Simulation summary

Within r2SCAN+rVV10, C16H4AgCl4N8 [I41/a] is found to have a CIE L* of 47, an a* (CIELAB colour) of 6, a CIELAB yellow-blue coordinate b* of 29 and a chroma (C*ab) of 29. Tb4RhIn [F-43m] was studied in r²SCAN, where its CIE L* equals 76, its a* (CIELAB colour) equals -3, its CIELAB yellow-blue coordinate b* equals -5 and its chroma (C*ab) equals 6.